DFT results

Within DFT (r2SCAN), Ga3 Ge2 Pt1 Sr3 (P-62m, #189) is found to have a permittivity at 633 nm (ε1) of -2.0 and a permittivity at 633 nm (ε2) of 26.
Au5 Sn7 (C2/m, #12) was studied in DFT (r2SCAN), where its permittivity at 633 nm (ε1) equals -29 and its permittivity at 633 nm (ε2) equals 24.
Au1 Ni2 Zn8 (C2/m, #12) was studied in DFT (r2SCAN), where its permittivity at 633 nm (ε1) equals -8.7 and its permittivity at 633 nm (ε2) equals 24.
Ga16 Ru7 Zr6 (Fm-3m, #225) was studied in DFT (r2SCAN), where its permittivity at 633 nm (ε1) equals -4.2 and its permittivity at 633 nm (ε2) equals 20.
Pt3 Si1 (P4/mbm, #127) was studied in DFT (r2SCAN), where its permittivity at 633 nm (ε1) equals 2.5 and its permittivity at 633 nm (ε2) equals 28.
Al2 Ga1 Sc3 (P4/mmm, #123) was studied in DFT (r2SCAN), where its permittivity at 633 nm (ε1) equals -1.7 and its permittivity at 633 nm (ε2) equals 30.
Pd9 Sb2 Zn1 (P4/mmm, #123) was studied in DFT (r2SCAN), where its permittivity at 633 nm (ε1) equals -5.2 and its permittivity at 633 nm (ε2) equals 33.
Within DFT (r2SCAN), Ca1 Cu1 Ge2 Si1 Sr1 (Fmmm, #69) is found to have a permittivity at 633 nm (ε1) of 15 and a permittivity at 633 nm (ε2) of 17.
Within DFT (r2SCAN), Ba2 Mg1 O6 Ru1 (Fm-3m, #225) is found to have a permittivity at 633 nm (ε1) of 9.6 and a permittivity at 633 nm (ε2) of 7.5.
Within r2SCAN+rVV10, Mn2 Se3 (R-3m, #166) is found to have a permittivity at 633 nm (ε1) of -1.5 and a permittivity at 633 nm (ε2) of 9.0.
Ba2 In1 Pt2 (Immm, #71) was studied in DFT (r2SCAN), where its permittivity at 633 nm (ε1) equals -1.4 and its permittivity at 633 nm (ε2) equals 13.
Ag1 Mn1 Y2 (P4/mmm, #123) was studied in DFT (r2SCAN), where its permittivity at 633 nm (ε1) equals -5.1 and its permittivity at 633 nm (ε2) equals 7.8.
PtSbSe (P213) was studied in DFT (r2SCAN), where its permittivity at 633 nm (ε1) equals 10 and its permittivity at 633 nm (ε2) equals 11.
Within DFT (r2SCAN), Ga1 Si1 Sr1 (Pmmm, #47) is found to have a permittivity at 633 nm (ε1) of 8.3 and a permittivity at 633 nm (ε2) of 7.7.
Within DFT (r2SCAN), Au4 Ca2 Si3 Zn1 (P-4m2, #115) is found to have a permittivity at 633 nm (ε1) of -2.8 and a permittivity at 633 nm (ε2) of 14.
Hf2 Sn1 (Cmmm, #65) was studied in DFT (r2SCAN), where its permittivity at 633 nm (ε1) equals 1.0 and its permittivity at 633 nm (ε2) equals 22.